We ran PBEsol+SOC on Sm2ZnAl (P4/mmm) and found that its N(E) within ~0.2 eV of EF is 4.133 states/eV per atom, its largest local magnetic moment (spin contribution) is 5.441 μB and its magnitude of the largest atomic orbital magnetic moment is 1.667 μB.
When Pd2AuIn (P4/mmm) is calculated with rev-vdW-DF2, the N(E) within ~0.2 eV of EF is 0.179 states/eV per atom.
When Si3C2Ge (I-4m2) is calculated with LDA, the N(E) within ~0.2 eV of EF is 0.199 states/eV per atom.
When Sc3FeRh2 (P4/mmm) is calculated with PBEsol+SOC, the N(E) within ~0.2 eV of EF is 0.744 states/eV per atom, the largest local magnetic moment (spin contribution) is 0.234 μB and the magnitude of the largest atomic orbital magnetic moment is 0.024 μB.